Simulation summary

Crystal & Case & Theory & Remark & Potential energy with respect to the substrate at rest and the projectile at infinite separation [eV] \\
\hline
Cl-terminated Si(100)-(2×1) (one Cl per dimer atom) & one impact of a neutral 25 eV He atom, incidence normal to the surface, impact site 0.1 Å from the uppermost Si atom, passing 0.75 Å from Cl sitting 1.9 Å above the top and 0.10 Å from Si sitting at the top, target at 0 K, taken at the strongest force on the projectile & r²SCAN & not checked against measurements; one trajectory, not a mean & 17.25 \\